DFT results

Compound; Symmetry; Functional; Formation energy per atom [eV/atom]
BaAg2SiSe4; I-42m; HSEsol; -0.93
yttrium dichloride; #139; PBE; -1.96
bismuth ruthenium oxide pyrochlore; -; PBEsol; -1.19
AcSe; #194; r2SCAN+rVV10; -2.15